| Compound | Space group | System | Theory | Result |
|---|---|---|---|---|
| Be4Te3Se | P-4m2 | (114) surface | r2SCAN | surface energy 0.4 J/m2 |
| orthorhombic La$_3$Zr$_5$Ta$_2$ intermetallic | Pmc2$_1$ | - | r2SCAN | volume 27 Å³/atom |
| monoclinic Ta$_4$CoK$_3$Si$_2$O$_{17}$ | C2/m | - | HSE06 | calculated least direct gap 3.72 eV |
| rhombohedral Na$_5$PI$_2$(10$\bar{1}$4) surface | R$\bar{3}$m | - | r2SCAN | ionization potential 2.8 eV |
| orthorhombic CrSbO$_3$ | Pnma | - | r2SCAN+U | shear modulus 89 GPa; Young's modulus 227 GPa |
| BiPO4 | I41/a | (101) surface | r2SCAN | surface energy 0.6 J/m2 |
| CaMg2Pd | Cmcm | - | r2SCAN | volume 23 Å³/atom |
| NbCuAu3As3 | C2/m | - | r2SCAN+rVV10 | formation energy -0.1 eV/atom |
| rhombohedral RbNbO$_3$ (rubidium niobium oxide) | R$\bar{3}$c | - | r2SCAN | magnetic moment 0.0 μB/atom |
| rhombohedral V$_3$MnAg$_2$Se$_2$S$_6$ | R3m | - | r2SCAN+rVV10 | volume 19 Å³/atom |
| monoclinic Sn$_4$Fe$_4$TiHf$_2$Sc | Pm | - | r2SCAN | formation energy -0.2 eV/atom |
| rhombohedral FeF$_3$(11$\bar{2}$6) surface | - | - | r2SCAN+U | surface energy 0.8 J/m2 |
| monoclinic BaY$_2$Mo$_4$O$_{16}$ (barium yttrium molybdenum oxide) | C2/c | - | r2SCAN+rVV10 | formation energy -2.8 eV/atom |
| monoclinic GeSb$_2$S$_7$ | P2$_1$ | - | r2SCAN+rVV10 | calculated band gap 0.5 eV |
| trigonal GaZnMn$_6$Nb$_2$Zr$_2$ | P$\bar{3}$m1 | - | r2SCAN | shear modulus 82 GPa; Young's modulus 193 GPa |
| Ti4MnAl3 | P4/mmm | - | PBEsol | volume 15 Å³/atom |